Computed values

Calculations on LaIrAu intermetallic [P-6m2, no. 187] with GAM (remark: doubtful: it relaxed to a cell whose proportions differ from the given one's by over 8%) yield a ρλ along the c-axis of 45.27 10⁻¹⁶ Ω m².
With PBEsol, we obtain for TaNiP [P-6m2] a ρλ along the c-axis of 55.51 10⁻¹⁶ Ω m², a polycrystalline Poisson's ratio ν (Hill average) of 0.293, a longitudinal sound velocity vl (polycrystalline) of 5.918 km/s, a vt (polycrystal) of 3.203 km/s and a Debye temperature derived from elastic moduli of 452.0 K.
Calculations on CaTaIr2Al [I-4m2] with r2SCAN+D3(BJ) yield a ρλ along the c-axis of 12.62 10⁻¹⁶ Ω m².
With r²SCAN, we obtain for HfNi2Si2 [I4/mmm] (+2% uniaxial strain along [001], other dimensions held) a ρλ along the c-axis of 7.237 10⁻¹⁶ Ω m², an energy relative to the unstrained structure of 4.788 meV/atom and a uniaxial stress (+ tensile, − compressive) of 5.625 GPa.
Calculations on TiBC [P63/mmc, no. 194] with r2SCAN+D3(BJ)-ATM yield a ρλ along the c-axis of 5.812 10⁻¹⁶ Ω m².
With PBEsol, we obtain for AuInGa2 intermetallic [P4/mmm, no. 123] (on the lattice of AuInSn2) a ρλ along the c-axis of 10.88 10⁻¹⁶ Ω m².
Calculations on MgCu3In2 intermetallic [P-3m1, no. 164] with r²SCAN yield a ρλ along the c-axis of 11.22 10⁻¹⁶ Ω m².
Calculations on Sc3Cu2Al intermetallic [P4/mmm, no. 123] with r²SCAN yield a ρλ along the c-axis of 18.10 10⁻¹⁶ Ω m².
Calculations on LaNi3Cu2 [P6/mmm] with r²SCAN yield a ρλ along the c-axis of 10.32 10⁻¹⁶ Ω m².
With r²SCAN, we obtain for Ba2CaAl intermetallic [P4/mmm, no. 123] (on the lattice of Sr2CaAl) a ρλ along the c-axis of 41.78 10⁻¹⁶ Ω m².
Calculations on Au5In [P-62m] with PBEsol yield a ρλ along the c-axis of 8.424 10⁻¹⁶ Ω m².
Calculations on TiTaZn4 intermetallic [P4/mmm, no. 123] (on the lattice of TiVZn4) with PBEsol yield a ρλ along the c-axis of 20.46 10⁻¹⁶ Ω m².
Calculations on scandium hafnium tin carbide (Sc2HfSnC) [P4/mmm, no. 123] with r²SCAN yield a ρλ along the c-axis of 14.88 10⁻¹⁶ Ω m².
With r²SCAN, we obtain for CuInSn intermetallic [R-3m, no. 166] a ρλ along the c-axis of 10.85 10⁻¹⁶ Ω m².
With r²SCAN, we obtain for ZrVSn intermetallic [P4/nmm, no. 129] a ρλ along the c-axis of 32.66 10⁻¹⁶ Ω m².
With r²SCAN, we obtain for NiGeSb [R-3m, no. 166] (on the lattice of NiSnSb) a ρλ along the c-axis of 10.13 10⁻¹⁶ Ω m².